3C-SiC (#216) was studied in PBEsol, where its relative energy vs. the R3m polymorph equals 0.89 meV atom⁻¹.